Computed values

Task: estimate the DFT (PBEsol) result for ZrTi4N6 [Cmcm].
Answer: Drude plasma frequency 3.2 eV, root mean square electron velocity on the Fermi surface 0.33 ×10⁶ m/s, ħω_ln 33 meV, Allen–Dynes root-mean-square phonon frequency ω_2 42 meV, electron-phonon coupling constant λ times mean square phonon energy 1400 meV² and phonon energy at 50% of the integrated e-ph coupling strength λ 33 meV

Task: estimate the r2SCAN meta-GGA result for hexagonal LiCdBO3 [P-6].
Answer: maximum phonon wavenumber 1359 1/cm, highest zone-center longitudinal optical phonon frequency 1359 1/cm, average phonon wavenumber 480 1/cm, Debye temp. (from avg. phonon frequency) 921 K, maximum phonon gap width Δω_max 265 1/cm and vibrational zero-point energy 89.3 meV atom⁻¹